First-principles data

[r²SCAN on HSE06 geometries] 4H-SiC, arsenic-vacancy pair (AsSi–VC), 4H polytype, charge 0, spin 1/2, on the hexagonal site of Si and the quasi-cubic site of C, about Cs symmetry, nucleus: C with 4 Si at 1.87 to 1.90 Å, 1.88 Å from the atom with the most spin, mean of 2 alike (remark: in a test radical the isotropic part was over 25% off the all-electron value): ¹³C Fermi contact term a = 30.8 MHz, ¹³C anisotropic hyperfine parameter b (A∥ = a + 2b) = 3.47 MHz